[OFR2] NbRhCu4 (space group F-43m): electronic DOS in a window of about ±0.4 eV centered on the Fermi energy = 0.406 states/eV per atom
[PBEsol] indium monosulfide (InS) (space group Pnnm), substitutional Y on the In site (Y_{In}), substituted fraction x = 1/16 (remark: doubtful: it relaxed to a cell whose proportions differ from the given one's by over 8%): substitution energy = -2.36 eV
[SOGGA] Co6AlGe (space group P4/mmm), neutral vacancy on the Co sublattice (V_{Co}) (site 3 of 3), 32-atom host supercell, chemical potentials taken from the elemental phases (remark: doubtful: it includes the strain energy of another functional's geometry): defect formation enthalpy ΔHf = 0.76 eV
[LDA] ZrSHCl (space group R3m), sheet, 2 layers: harmonic mean of the directional hole effective masses = 0.612 mₑ
[HSE06] BiInO3 (space group Pna21), (010) surface, 11.3 Å film: calculated minimum direct energy gap = 3.772 eV
[PBEsol] ZrCo5 (space group F-43m), neutral vacancy on the Zr sublattice (V_{Zr}), 24-atom simulation cell, Co-rich chemical potentials: defect formation enthalpy ΔHf = 4.01 eV
[LDA] (100) Ca2ZnN2 surface (space group I4/mmm), film 3.6 angstroms in thickness: specific surface energy = 1.10 J/m²
[PBEsol] Zr2TiCo6P6 (space group Fmmm) (remark: doubtful: it relaxed to a cell whose proportions differ from the given one's by over 8%): average volume per atom = 12.2 Å³/atom
[PBEsol] Pd2AuZn6 (space group P-62m), neutral vacancy on the Pd sublattice (V_{Pd}), 27-atom supercell: electronic DOS in a window of about ±0.4 eV centered on the Fermi energy = 0.327 states/eV per atom
[HSE06] ScO (space group R-3m): calculated widest gap in the density of states around EF = 0.617 eV
[r2SCAN] CaZrSi2O7 (space group C2), substitutional Bi on the Si site (Bi_{Si}), substituted fraction x = 1/6: M_tot per cell = 1 μB, maximum local spin moment = 0.285 μB
[PBEsol] Co5Pd3 (space group I4/mmm), neutral vacancy on the Co sublattice (V_{Co}) (next to 8 Co and 4 Pd), 32-atom simulation cell, Pd-rich chemical potentials: defect formation enthalpy ΔHf = 1.84 eV
[HSE06] YCo2AlC (space group Cmcm), substitutional Cu on the Co site (Cu_{Co}), substituted fraction x = 1/12: substitution energy = 0.06 eV
[r2SCAN] Zr2TiS6, neutral vacancy on the Zr sublattice (V_{Zr}) in a sheet, 27-atom supercell (remark: doubtful): VBM depth below vacuum = 6.70 eV
[HSE06] BaSr2Ga2Si2, (010)-cut slab, around 12 Å in thickness, indices relative to the ordered structure's axes, outermost Ba exchanged for Ca: calculated E_gap = 0.00 eV
[OFR2] Pt3Al (space group Pm-3m), Si substituting for Pt, 8.33% Si: electronic DOS in a window of about ±0.4 eV centered on the Fermi energy = 0.247 states/eV per atom